Relaxed structures from a DFT study of Cl on C's site next to interstitial N in SiC (P63mc)

They can include metastable forms and reference structures, such as a clean host or a free molecule. Learned potentials proposed many of the starting structures, and made any amorphous part.

A periodic cell (C199ClNSi200, charge -1, net moment 1 μB), relaxed in r2SCAN:
401
Lattice="15.3894 0 0 -7.6947 13.3276 0 0 0 20.1543" pbc="T T T"
Si 0 0.001 0
Si 6.153 0 -0.001
Si 9.231 -0.001 0.005
Si 12.312 0.001 0.007
Si -1.538 2.667 0.001
Si 7.693 2.667 0.004
Si 10.773 2.667 0.007
Si -3.077 5.332 0
Si 6.157 5.333 0
Si 9.234 5.334 0.005
Si -4.616 7.997 -0.001
Si 4.619 7.998 0
Si 7.696 7.998 0.001
Si -6.155 10.663 -0.001
Si -0.002 10.661 -0.001
Si 3.078 10.661 0.004
Si 6.157 10.662 0.005
C 0.003 0.003 1.889
C 3.081 -0.001 1.88
C 6.157 0.001 1.885
C 9.235 0.002 1.891
C 12.316 0.006 1.896
C -1.534 2.669 1.888
C 1.545 2.668 1.882
C 4.625 2.67 1.879
C 7.699 2.668 1.89
C 10.779 2.668 1.896
C -3.074 5.333 1.889
C 0.005 5.337 1.882
C 3.087 5.337 1.88
C 6.162 5.335 1.888
C 9.239 5.334 1.892
C -4.613 7.999 1.888
C -1.539 8.001 1.88
C 1.546 8.003 1.879
C 4.623 8.001 1.888
C 7.7 8 1.89
C -6.153 10.665 1.888
C -3.077 10.663 1.885
C 0.001 10.664 1.885
C 3.082 10.666 1.89
C 6.16 10.666 1.892
Si 0.004 1.782 2.519
Si 3.091 1.777 2.504
Si 6.161 1.779 2.517
Si 9.239 1.779 2.522
Si 12.322 1.784 2.531
Si -1.533 4.445 2.519
Si 1.549 4.449 2.508
Si 4.624 4.446 2.516
Si 7.7 4.445 2.522
Si 10.778 4.445 2.525
Si -3.073 7.11 2.519
Si 0.006 7.121 2.504
Si 3.084 7.113 2.516
Si 6.161 7.112 2.521
Si 9.238 7.111 2.523
Si -4.614 9.776 2.52
Si -1.537 9.776 2.516
Si 1.543 9.779 2.517
Si 4.621 9.778 2.522
Si 7.699 9.777 2.523
Si -6.153 12.443 2.519
Si -3.075 12.44 2.516
Si 0.001 12.441 2.518
Si 3.082 12.444 2.522
Si 6.16 12.444 2.525
C 0.013 1.785 4.411
C 3.106 1.773 4.385
C 6.168 1.778 4.408
C 9.244 1.779 4.414
C 12.331 1.789 4.431
C 4.63 4.447 4.409
C 7.705 4.445 4.415
C 10.781 4.444 4.418
C -1.526 4.451 4.411
C 1.556 4.453 4.394
C -3.071 7.11 4.415
C 0.011 7.136 4.385
C 3.088 7.118 4.409
C 6.164 7.113 4.416
C 9.24 7.11 4.417
C -4.613 9.776 4.414
C -1.536 9.78 4.409
C 1.546 9.785 4.408
C 4.623 9.782 4.415
C 7.699 9.779 4.417
C -6.151 12.445 4.415
C -3.072 12.44 4.409
C 0.003 12.441 4.41
C 3.084 12.448 4.414
C 6.161 12.447 4.418
Si 0.003 0.01 5.043
Si 3.088 0.005 5.032
Si 6.161 0.003 5.035
Si 9.236 0.002 5.037
Si 12.316 0.009 5.047
Si 1.576 2.663 4.994
Si 4.633 2.669 5.035
Si 7.705 2.666 5.038
Si 10.782 2.667 5.047
Si -3.068 5.33 5.043
Si 3.093 5.341 5.036
Si 6.167 5.335 5.04
Si 9.244 5.332 5.044
Si 0.016 5.366 4.994
Si -4.61 7.999 5.04
Si -1.53 8.004 5.032
Si 1.549 8.01 5.035
Si 4.625 8.006 5.04
Si 7.702 8.002 5.041
Si -6.151 10.668 5.04
Si -3.074 10.665 5.037
Si 0.004 10.666 5.035
Si 3.083 10.672 5.038
Si 6.161 10.671 5.044
Si -1.513 2.681 5.068
C 1.613 2.649 6.846
C 0.022 5.405 6.846
C -0.002 0.012 6.931
C 3.088 0.004 6.919
C 6.158 0.001 6.923
C 12.31 0.011 6.93
C 4.642 2.674 6.917
C 7.708 2.663 6.922
C 10.781 2.66 6.93
C -3.069 5.325 6.931
C 6.177 5.337 6.927
C 9.247 5.331 6.932
C 3.113 5.352 6.919
C -4.609 7.998 6.927
C -1.531 8.004 6.919
C 1.558 8.015 6.917
C 4.632 8.013 6.927
C 7.706 8.004 6.929
C -6.152 10.669 6.927
C -3.075 10.664 6.926
C 0.001 10.665 6.923
C 3.082 10.676 6.922
C 6.161 10.675 6.932
C 1.533 13.325 6.921
C -1.474 2.704 6.986
Si 0.166 3.651 7.448
Si 1.545 0.905 7.528
Si -1.522 6.218 7.528
Si 4.625 0.902 7.552
Si 7.694 0.888 7.558
Si 10.761 0.883 7.562
Si 13.845 0.898 7.592
Si 12.316 3.545 7.592
Si 3.108 3.585 7.571
Si 6.175 3.556 7.557
Si 9.239 3.55 7.566
Si 1.58 6.232 7.571
Si 4.644 6.236 7.555
Si 7.712 6.225 7.561
Si 10.787 6.218 7.563
Si -3.069 8.886 7.554
Si 0.015 8.886 7.552
Si 3.088 8.902 7.557
Si 6.168 8.898 7.561
Si 9.244 8.892 7.559
Si -4.613 11.559 7.554
Si -1.537 11.553 7.555
Si 1.538 11.552 7.558
Si 4.616 11.558 7.566
Si 7.7 11.565 7.563
N 1.013 4.14 8.908
C 1.521 0.96 9.422
C -1.487 6.169 9.422
C 4.674 6.253 9.448
C -3.066 8.875 9.449
C -4.621 11.567 9.449
C 13.745 0.726 9.466
C 4.624 0.889 9.451
C 7.675 0.883 9.457
C 10.71 0.853 9.453
C 12.118 3.544 9.466
C 3.284 3.572 9.464
C 6.202 3.564 9.451
C 9.179 3.553 9.459
C 7.72 6.232 9.455
C 10.789 6.22 9.457
C 1.657 6.39 9.464
C 0.004 8.892 9.451
C 3.109 8.921 9.451
C 6.178 8.901 9.455
C 9.247 8.894 9.454
C -1.545 11.548 9.452
C 1.523 11.538 9.457
C 4.588 11.505 9.459
C 7.703 11.566 9.457
Cl -0.668 3.169 9.841
Si 1.69 2.778 9.974
Si 0.173 5.407 9.974
Si 3.063 0.031 10.061
Si 15.362 0.025 10.076
Si 10.656 2.631 10.108
Si 4.711 2.66 10.092
Si 7.685 2.661 10.084
Si 6.186 5.34 10.073
Si 9.243 5.328 10.078
Si 12.319 5.296 10.076
Si 3.144 5.37 10.06
Si -4.609 7.993 10.075
Si -1.52 7.969 10.061
Si 4.639 8.02 10.073
Si 7.709 8.006 10.076
Si 1.58 8.082 10.092
Si -6.156 10.672 10.075
Si -3.082 10.661 10.072
Si -0.014 10.658 10.077
Si 3.068 10.657 10.084
Si 6.157 10.673 10.078
Si 4.529 13.245 10.108
Si -1.55 13.319 10.077
Si 1.502 13.307 10.085
Si 13.115 2.242 10.416
C 1.525 2.696 11.903
C 0.019 5.304 11.902
C 3.062 0.009 11.954
C 15.371 0.006 11.966
C 4.627 2.662 11.977
C 7.671 2.656 11.977
C 10.703 2.651 12.013
C 3.095 5.342 11.959
C 6.164 5.333 11.966
C 9.232 5.328 11.97
C 12.307 5.313 11.966
C -1.54 7.979 11.954
C 1.54 8.009 11.977
C 4.622 8.004 11.966
C 7.699 8 11.967
C 10.773 7.992 11.966
C 3.057 10.648 11.977
C -3.087 10.658 11.962
C -0.014 10.654 11.97
C 6.152 10.663 11.97
C 9.23 10.666 11.966
C -1.554 13.321 11.97
C 1.512 13.313 11.983
C 4.569 13.276 12.013
C 13.722 2.592 12.181
Si -0.031 1.782 12.592
Si 3.062 1.792 12.568
Si 6.144 1.768 12.61
Si 9.189 1.764 12.625
Si -1.551 4.414 12.592
Si 1.548 4.449 12.574
Si 4.624 4.445 12.591
Si 7.693 4.436 12.599
Si 10.757 4.427 12.609
Si -3.08 7.094 12.589
Si 0.005 7.088 12.568
Si 3.083 7.114 12.591
Si 6.158 7.11 12.593
Si 9.233 7.105 12.594
Si -4.624 9.77 12.593
Si -1.548 9.76 12.589
Si 1.525 9.769 12.61
Si 4.61 9.777 12.599
Si 7.691 9.776 12.594
Si -6.17 12.446 12.589
Si -3.095 12.439 12.589
Si -0.022 12.427 12.604
Si 3.044 12.408 12.625
Si 6.133 12.434 12.609
Si 12.204 1.716 12.702
C -0.001 1.775 14.495
C 3.064 1.781 14.475
C 6.145 1.77 14.504
C 9.207 1.764 14.519
C -1.542 4.444 14.495
C 1.537 4.442 14.48
C 4.616 4.443 14.49
C 7.691 4.437 14.497
C 10.767 4.432 14.507
C -3.084 7.101 14.488
C -0.004 7.096 14.475
C 3.077 7.108 14.49
C 6.154 7.108 14.492
C 9.229 7.104 14.493
C -4.625 9.77 14.49
C -1.548 9.765 14.488
C 1.527 9.769 14.504
C 4.609 9.774 14.497
C 7.688 9.773 14.493
C -6.166 12.438 14.488
C -3.091 12.437 14.488
C -0.018 12.43 14.501
C 3.052 12.424 14.519
C 6.143 12.44 14.507
C 12.255 1.745 14.576
Si 3.066 0.003 15.105
Si 15.382 0.001 15.117
Si 1.531 2.667 15.109
Si 4.606 2.665 15.108
Si 7.679 2.661 15.128
Si 13.83 2.655 15.107
Si -0.004 5.324 15.109
Si 3.074 5.33 15.107
Si 6.153 5.33 15.114
Si 9.23 5.327 15.119
Si 12.308 5.325 15.117
Si -1.543 7.986 15.105
Si 1.532 7.988 15.108
Si 4.614 7.996 15.114
Si 7.692 7.996 15.114
Si 10.769 7.992 15.111
Si -3.086 10.658 15.109
Si -0.012 10.655 15.119
Si 3.066 10.652 15.128
Si 6.149 10.662 15.119
Si 9.227 10.662 15.111
Si -1.552 13.322 15.119
Si 1.519 13.317 15.134
Si 10.741 2.656 15.152
Si 4.592 13.307 15.152
C 3.072 0.001 16.998
C 15.384 -0.001 17.008
C 1.535 2.666 17.001
C 4.609 2.665 17.001
C 7.686 2.665 17.016
C 10.755 2.666 17.033
C 13.843 2.662 17.006
C -0.002 5.328 17.001
C 3.075 5.33 17
C 6.153 5.331 17.005
C 9.229 5.33 17.01
C 12.307 5.328 17.008
C -1.541 7.992 16.998
C 1.534 7.991 17.001
C 4.615 7.995 17.005
C 7.692 7.996 17.005
C 10.769 7.994 17.002
C -3.082 10.66 17
C -0.007 10.658 17.008
C 3.073 10.656 17.016
C 6.152 10.659 17.01
C 9.229 10.662 17.002
C -1.547 13.325 17.008
C 1.529 13.323 17.02
C 4.608 13.314 17.033
Si 1.534 0.889 17.631
Si 4.61 0.889 17.632
Si 7.686 0.887 17.642
Si 13.844 0.886 17.64
Si -0.006 3.551 17.631
Si 3.073 3.554 17.631
Si 6.149 3.555 17.635
Si 12.306 3.551 17.64
Si -1.541 6.216 17.631
Si 1.536 6.216 17.631
Si 4.614 6.219 17.632
Si 7.692 6.22 17.636
Si 10.77 6.218 17.636
Si -3.08 8.883 17.629
Si -0.004 8.88 17.632
Si 3.074 8.88 17.635
Si 6.154 8.884 17.636
Si 9.232 8.885 17.633
Si -1.545 11.548 17.635
Si 1.533 11.545 17.642
Si -4.621 11.551 17.629
Si 7.691 11.55 17.636
Si 10.764 0.884 17.651
Si 9.224 3.556 17.65
Si 4.613 11.542 17.65
C 1.538 0.889 19.527
C 4.615 0.89 19.527
C 7.692 0.889 19.536
C 10.77 0.888 19.543
C 13.85 0.889 19.535
C -0.001 3.554 19.528
C 3.078 3.556 19.526
C 6.155 3.557 19.53
C 9.231 3.556 19.542
C 12.311 3.554 19.535
C -1.539 6.22 19.527
C 1.54 6.22 19.526
C 4.619 6.221 19.528
C 7.695 6.222 19.532
C 10.772 6.22 19.532
C -3.079 8.885 19.525
C -0.001 8.884 19.527
C 3.079 8.884 19.53
C 6.157 8.886 19.532
C 9.234 8.886 19.53
C 1.538 11.549 19.536
C 4.617 11.548 19.542
C -4.618 11.551 19.525
C -1.541 11.55 19.53
C 7.694 11.551 19.532
Si 3.077 0 20.148
Si 1.539 2.667 20.15
Si 4.618 2.668 20.149
Si 0.001 5.332 20.15
Si 3.08 5.333 20.149
Si -1.54 7.997 20.148
Si 1.541 7.997 20.149
Si -3.079 10.662 20.15
